DFT results

Formula & Symmetry & Case & Functional & Remark & Result \\
\hline
Heusler AlCu$_2$Sc & - & (110) surface, 6.5 Å film & LDA (VWN) & doubtful: it includes the strain energy of another functional's geometry & surface energy per unit area 1.78 J/m^2 \\
Cu$_2$FeSc$_8$ & C2/m, No. 12 & - & PBEsol+DMFT & - & highest long-lived on-site d-electron moment in the paramagnetic (PM) phase 0.106 μ_B; largest equal-time local magnetic moment of any d shell 1.711 μ_B; QP mass enhancement 1.019 \\
GaRhSr & P4/nmm, No. 129 & (101) surface, 11.2 Å film & r²SCAN+SOC & - & near-Fermi-level density of states (DOS, window half-width ≈ 0.2 eV) 0.750 states/eV per atom \\
Ga$_2$MgTe$_4$ & I$\bar{4}$, No. 82 & substitutional Bi impurity at the Mg site (BiMg), 1 in 5 & hybrid DFT (HSE06) & doubtful: a missing or small moment may come from starting with too little spin, or none & calculated largest gap near E$_F$ 1.583 eV; calculated HOMO-LUMO gap 0.000 eV \\
CCaNNi & P4/nmm, No. 129 & (100) surface, 6.8 Å film & hybrid DFT (HSE06) & doubtful: it includes the strain energy of another functional's geometry & surface energy per unit area 1.37 J/m^2 \\
Ni$_3$O$_8$V$_2$ & Cmce, No. 64 & substitutional In impurity at the Ni site ($\mathrm{In_{Ni}}$) (site 2 of 2), 1 in 6 & DFT (PBEsol) & - & total spin magnetic moment of the cell 9 μ_B; maximum local spin moment 1.429 μ_B \\
InGa5As3Sb3 & Pmm2 & neutral As vacancy (site 3 of 3), 24-atom cell & DFT (r2SCAN) & - & calculated HOMO-LUMO gap 0.000 eV \\
Au$_6$Cu$_3$In$_4$Pd$_3$ & Fmmm, No. 69 & - & PET-OMAD-S (machine-learned potential) & - & G$_{VRH}$ 24.88 GPa; Hill-averaged Young's modulus 70.48 GPa; highest zone-center phonon frequency of the computed cell 189.8 cm^-1; ν (Hill average) 0.416; longitudinal sound speed in the polycrystalline material 3.552 km/s; isotropic aggregate V$_S$ 1.344 km/s \\